First-principles data

ferroelectric BaAl$_2$O$_4$ by r2SCAN → net spin moment 0.00 μ_B/atom
Si(SO$_4$)$_2$ (P$\bar{3}$) by optB86b-vdW → V/N 11.5 A^3/atom
CsSb$_2$I$_7$ (Fmm2) by r2SCAN, of the electrons alone, at long wavelengths → birefringence magnitude 0.437, RI 2.724
delafossite LaCuO2 (R-3m) by HSE06 → calculated E$_{gap}$ 3.87 eV